Task: estimate the optB88-vdW result for LaYTl2Te3S [#6] (remark: doubtful: it includes the strain energy of another functional's geometry).
Answer: ΔEf -1.3 eV per atom

Q: What does r2SCAN meta-GGA give for YScZn2 [#225]?
A: The ΔEf is -0.4 eV per atom.